First-principles data

[r²SCAN] Sr₂CN₂I₂ [C2/m]: avg. NN distance at the Sr site (3 neighbors) = 2.634 angstrom